DFT results

Formula	Space group	Method	Energy above the convex hull of competing phases [meV atom⁻¹]
monoclinic Ra3(O2)F4	#14	r2SCAN+rVV10	34
Mg(OH)2·H2O	C2	r2SCAN+D3	28
tetragonal AgAlSi2P4	#121	r2SCAN+rVV10	36
triclinic LiAgB2O4	#1	r2SCAN+rVV10	53